Calculated properties

Zr2Rh3Si4 in Cmce, orthorhombic / r²SCAN / crystal density 7.44 g/cm3 / decomposition energy (negative if stable) -6 meV atom⁻¹ / cohesive energy (E_coh) 6.15 eV per atom / Fermi-level density of states 0.32 per eV per atom
MgAl2TeSe3 in P2/m / r2SCAN+rVV10 / crystal density 4.06 g/cm3 / decomposition energy (negative if stable) 7 meV atom⁻¹ / cohesive energy (E_coh) 3.87 eV per atom
MgNiZrO4 in P4_122, tetragonal / r2SCAN+U / crystal density 4.84 g/cm3 / decomposition energy (negative if stable) 79 meV atom⁻¹
ScGaTe2Se in Pnma, orthorhombic / r2SCAN+rVV10 / crystal density 5.00 g/cm3 / decomposition energy (negative if stable) 34 meV atom⁻¹ / cohesive energy (E_coh) 4.05 eV per atom
Fe4SiAs3 in P63/mmc / r²SCAN / crystal density 6.84 g/cm3 / decomposition energy (negative if stable) 128 meV atom⁻¹ / cohesive energy (E_coh) 4.04 eV per atom / Fermi-level density of states 0.41 per eV per atom
YPdPt6Al4 in I-4m2, tetragonal / r²SCAN / crystal density 13.31 g/cm3 / decomposition energy (negative if stable) 56 meV atom⁻¹ / cohesive energy (E_coh) 5.79 eV per atom / Fermi-level density of states 0.29 per eV per atom
TiAgAu2P5 in Pmmm, orthorhombic / r2SCAN+rVV10 / crystal density 7.04 g/cm3 / decomposition energy (negative if stable) 200 meV atom⁻¹ / cohesive energy (E_coh) 3.90 eV per atom / Fermi-level density of states 0.41 per eV per atom
TiAl3-type Pd3Tl in I4/mmm / r²SCAN / crystal density 13.16 g/cm3 / decomposition energy (negative if stable) 6 meV atom⁻¹ / cohesive energy (E_coh) 3.84 eV per atom / Fermi-level density of states 0.33 per eV per atom
Mn2WO5 in P-1 / r2SCAN+U / crystal density 5.95 g/cm3
Lu2ZnS4 in Fd-3m, cubic / r²SCAN / crystal density 5.76 g/cm3 / decomposition energy (negative if stable) 24 meV atom⁻¹ / cohesive energy (E_coh) 5.05 eV per atom
LiCu5Al6Te12 in C2, monoclinic / r²SCAN / crystal density 5.03 g/cm3 / decomposition energy (negative if stable) 4 meV atom⁻¹ / cohesive energy (E_coh) 3.40 eV per atom
Mo3Ge2 in Cmme, orthorhombic / r²SCAN / crystal density 9.50 g/cm3 / decomposition energy (negative if stable) 101 meV atom⁻¹ / cohesive energy (E_coh) 4.98 eV per atom / Fermi-level density of states 0.59 per eV per atom
ZnAl2TiS6 in Cm, monoclinic, NM calculation / r2SCAN+rVV10 / crystal density 3.24 g/cm3 / cohesive energy (E_coh) 4.54 eV per atom
ZrAuAl in F-43m / r²SCAN / crystal density 8.40 g/cm3 / decomposition energy (negative if stable) 28 meV atom⁻¹ / cohesive energy (E_coh) 4.90 eV per atom
CoPd2Au4Zn5 in P4/mmm, tetragonal / r²SCAN / crystal density 12.98 g/cm3 / cohesive energy (E_coh) 3.10 eV per atom / Fermi-level density of states 0.342 per eV per atom
Pr2CoO4 in Cmce, orthorhombic / r2SCAN+U / crystal density 7.05 g/cm3 / decomposition energy (negative if stable) 20 meV atom⁻¹